Calculated properties

Q: What does RPBE give for the (001) surface plane of orthorhombic Cr$_{4}$AlB$_{4}$ in Immm?
A: The DFT-RPBE adsorption energy E$_{ads}$ of H is -0.51 eV, the DFT-RPBE adsorption energy E$_{ads}$ of S is -2.33 eV and the RPBE adsorption energy difference E$_{ads}$(H) − E$_{ads}$(S) is 1.82 eV.

Task: estimate the RPBE result for the (01-11) surface plane of trigonal Ca$_{4}$Y$_{7}$Bi$_{4}$NbS$_{8}$ in P3m1.
Answer: DFT-RPBE adsorption energy E$_{ads}$ of H -0.11 eV